Simulation summary

MnCoCuGe$_2$ [#51] / PBE / net moment: 0.00 μB/atom
Cd$_2$AsCl [#156], [0001] axis strained by +2%, remaining dimensions unchanged / PW91 / energy relative to the unstrained cell: 0.992 meV/atom / uniaxial stress, positive in tension: 0.505 GPa
NbTaNa$_2$O$_6$ [#146], +2% (0001) biaxial strain / PBE / computed smallest direct gap: 2.554 eV
ZnSiO$_3$ [#72], initialized in the C2/c phase / PBE / transverse speed of sound in a polycrystal: 3.030 km/s / elastic Debye temperature: 418.9 K
rock-salt CsCl / HSE06@PBE / computed smallest direct gap: 6.204 eV; vs measured: CsCl (CsCl type, Pm-3m): band gap = 8.3 eV (mostly low-temperature values)
Li2SrSnS4 [I-42m] / GW (G0W0 from PBEsol) / computed smallest direct gap: 3.919 eV; vs measured: band gap = 3.1 eV (tetragonal)
GaInS$_2$ [#160] / PBE+D3(BJ) / computed smallest direct gap: 0.955 eV
Hf2SSeTe2 [P3m1], P3m1 site ordering, fraction of unlike pairs = 30% / PBE+D3(BJ) / density of states within about 0.4 eV of the Fermi level: 0.246 states/eV per atom / energy relative to the P3m1 order with 20% unlike pairs: 3.143 meV/atom